crystal, space group, functional, result
tetragonal Al4CoGd2Ge2, I4/mmm, DFT-r2SCAN, Fermi-level density of states 0.22 per eV per atom
tetragonal Al3Ga3Nb2, P-4m2, DFT-r2SCAN, ρ × λ (worst axis) 143 ×10⁻¹⁶ Ω m²
RbNaIn2I6, R3, r²SCAN+rVV10, zz component of the Rb electric-field-gradient tensor in its principal axis system 2.47 ×10²¹ V/m²; (V_xx − V_yy)/V_zz at the Rb site 0.00; magnitude of e²qQ/h at the Rb site 7.98 MHz; highest pure quadrupole resonance frequency of rubidium 3.99 MHz; zz component of the Na electric-field-gradient tensor in its principal axis system 0.145 ×10²¹ V/m²; (V_xx − V_yy)/V_zz at the Na site 0.00
monoclinic C13H10I2N2O, C2/c, r²SCAN+rVV10, calculated E_g^dir 3.45 eV; calculated band gap with SOC 3.42 eV